Simulation summary

Q: What does DFT (r2SCAN) give for YSc₄AlN₆ (Cm) (remark: doubtful)?
A: The CBM effective mass is 0.28 m0.

Task: estimate the PET-OMAD-S (machine-learned potential) result for WMoO6 (P4mm).
Answer: lowest zone-centre optic mode frequency (negative when imaginary) -164.9 cm⁻¹

Task: estimate the DFT-PBE result for Mg₂CdPI₂Cl (P4/mmm).
Answer: incompressibility 42 GPa

Task: estimate the PBE+D3(BJ) result for Ga8TeSe7 (P3m1) (-2.4% biaxial strain in the (0001) plane, other dimensions held).
Answer: hole eff. mass (directional harmonic avg.) 0.263 m0, E_strain 11.49 meV/atom and mean in-plane normal stress in the tension-positive convention -3.043 GPa

Task: estimate the DFT-PBE result for TaTiC₂ (P6̄m2).
Answer: crystallographic density Dx 8.269 g cm⁻³, mean nearest-neighbor separation 2.119 Å, lattice constant a 3.670 Å, cell length c 4.354 Å and average Ti-site bond length (5 nearest neighbors) 2.142 Å

Q: What does DFT-PBEsol give for Li₇BiO₆ (R3) (at the lattice parameters of Li₇TaO₆)?
A: The mean nearest-neighbor separation is 1.877 Å and the average Bi-site bond length (6 nearest neighbors) is 2.097 Å.

Task: estimate the hybrid DFT (HSE06) result for alumotantite (aluminum tantalate).
Answer: theoretical energy band gap 4.93 eV

Task: estimate the DFT-PBEsol result for SnSi3O8 (Pmmm) (+2% biaxial strain in the (001) plane).
Answer: theoretical energy band gap 2.52 eV

Task: estimate the PET-OMAD-S (machine-learned potential) result for GaAl₃Sb₂As₂ (R3m).
Answer: GH 30.45 GPa, Young's modulus (Voigt–Reuss–Hill average) 77.22 GPa, elastic stiffness c11 99.57 GPa, elastic stiffness c12 33.03 GPa, elastic stiffness c13 31.11 GPa and elastic stiffness c33 110.3 GPa

As measured, CuSe (P63/mmc) has a formation enthalpy of -39.5 kJ/mol, or -0.205 eV/atom (298 K).
Task: estimate the PBE+D3(BJ) result for CuSe (copper(II) selenide) (P4/nmm).
Answer: enthalpy of formation -0.03 eV per atom

Q: What does PBE+D3(BJ) give for SnPt₃SSe₇ (P3m1)?
A: The DOS near EF (about ±0.4 eV) is 0.210 states/eV per atom.

Task: estimate the DFT-PBEsol result for LaNi2B2C (I4/mmm).
Answer: DOS near EF (about ±0.2 eV) 0.387 states/eV per atom